| Formula | Space group | System | Functional | Remark | Result |
|---|---|---|---|---|---|
| porous low-k organosilicate glass (SiCOH) with two methyl groups per three Si atoms (simulated as Si₂₇C₁₈O₄₅H₅₄) | - | reaction Si-CH3 + HBr → Si-Br + CH4 of one molecule with one Si-CH3 bond, scissile bond of 1.84 Å chosen to give a low-energy product, attacked Si center bearing 3 O and 1 C, departing C bearing 3 H and 1 Si, angled 110°, 111° and 111° from that bond | PBE0-D3(BJ) on r2SCAN+rVV10 geometries | the same calculation in r2SCAN+rVV10 missed its lab check on reaction energies; the glass is a bond-switching model | reaction energy ΔE (from the isolated molecule and bare glass, byproduct released as gas, negative if favorable) -1.04 eV |
| bare Ru(0001) | - | gain peak (mostly the C-O stretch of O bonded to C and Cu) in the infrared difference spectrum (after less before, reacting groups only, field normal to the surface, 20 cm-1 line width) of the step Cu(acac)2 → Cu(acac)* + acac*, 1.0 nm² cell | r2SCAN+rVV10 | such values missed their lab check in r2SCAN+rVV10; the product may have lower forms | harmonic vibrational frequency 1526 1/cm |
| bond-breaking step N₂H₄* → NH₂NH* + hydrogen adatom on molybdenum (110) with a preadsorbed PF₃ density of 3.6 nm⁻² | - | 1.12 nm² surface supercell | rev-vdW-DF2 | this method missed its lab check on clean surfaces' barriers; the barrier may be too high, as the path starts above the reactants' lowest state | intrinsic activation energy of the surface step, from the adsorbed reactant 0.88 eV; ETS − E(separately adsorbed products) 1.87 eV; ΔETS relative to the clean surface (gas-phase reference for both) -0.35 eV |
| cubic Y2O3 | Ia-3 | Ca on Y's site next to Zr on Y's site, in its lowest form at each charge | hybrid DFT (HSE06) | the supercell may bias an open shell's anisotropy; not checked against measurements | algebraically smallest eigenvalue of Pij, the elastic dipole tensor, in the +1 charge state with EF at the valence-band edge (positive if the crystal expands) -5.8 eV; P2 (principal elastic dipole components ordered P1 ≤ P2 ≤ P3, positive = expansive), q = +1, EF = E_VBM -3.0 eV; largest eigenvalue of the defect force-dipole tensor at charge +1, with the Fermi level at the valence band edge (positive when the defect expands the lattice) -1.8 eV |
| thermal (non-plasma) ALD of Cu onto Cu(111) with sequential Cu(hfac)2 and Zn(C₂H₅)₂ exposures, Cu(hfac)2 first | - | doses: 10 Pa for 2 s then 100 Pa for 10 s, with 5 s purges, hfac: hexafluoroacetylacetonate | a mean-field microkinetic model on RPBE//rev-vdW-DF2 (worse than guessing on published processes) | this model missed its lab check; the precursor already loosens a ligand as it lands; the model has no sink for the precursor's carbon, so any that stays limits growth; no growth of Cu; that may be false, as this functional puts deposition too far uphill | net areal density of Cu atoms added per cycle at 100 °C 0.00 atoms/nm²; net areal density of Cu atoms added per cycle at 200 °C 0.00 atoms/nm²; net areal density of Cu atoms added per cycle at 300 °C 0.00 atoms/nm²; net areal density of Cu atoms added per cycle at 400 °C 0.00 atoms/nm² |
| amorphous InGaZnO_x (In/Ga/Zn molar ratio 3/2/1) | - | O atom (neighbours Ga at 1.86 Å (which has 5 O), Zn at 2.01 Å (5 O), In at 2.13 Å (6 O)), sample 2, generated by quenching, no defect introduced, smeared by 1 eV, energy axis anchored to the peak position measured for ZnO | LAK with a full core hole on r2SCAN geometries | such values missed their lab check; a learned potential made the glass | oxygen K-edge XAS onset (0.25 Mb cross-section threshold) 531.72 eV; absorption-weighted mean photon energy ⟨E⟩ at the O K edge from 528 to 548 eV 538.50 eV; X-ray absorption peak energy Ep (O K edge, 1st of 4 peaks) 534.6 eV; E_peak (O K-edge XAS, 2nd of 4 peaks) 536.3 eV; O K-edge absorption peak energy (3rd of 4 peaks) 537.9 eV; photon energy of the 4th of 4 absorption maxima at the oxygen K edge 545.1 eV |
| alpha-cristobalite SiO₂ (101) surface carrying 4.9 × 10¹⁴ single silanols/cm² | - | band of the antisymmetric deformation of CH3 bonded to Si (6 modes per cell) at the reacting site before the step O-SiMe3* + MoO2Cl2 → O-MoO2Cl* + SiMe3Cl (earlier: SiMe3(NMe2) binds at O-H and loses NMe2 as HNMe2), 1.6 nm² supercell | rev-vdW-DF2 | such values missed their lab check in r2SCAN+rVV10 | harmonic vibrational frequency (intensity-weighted average) 1414 1/cm |
| wurtzite AlN | P63mc | Ti on Al's site, charge 0, spin 1/2, about Cs symmetry, nucleus: Al with 4 N at 1.87 to 1.90 Å, 3.13 Å from the atom with the most spin, mean of 2 alike | PBEsol on HSE06 geometries | the sign means little, as η is near 1 | ²⁷Al nuclear quadrupole coupling constant (NQCC) -1.75 MHz |